Simulation summary

amorphous SiO2 with 4.1 OH per nm², band of the Si-Cl stretch of Cl bonded to Si (one mode per cell) at the reacting site after the step O-H* + SiMe3Cl → O-SiMe2Cl* + CH4, 1.5 nm² cell by rev-vdW-DF2 (remark: one small patch, and a learned potential made the glass; the product may have lower forms) -> mean length of the stretching bonds 2.114 Å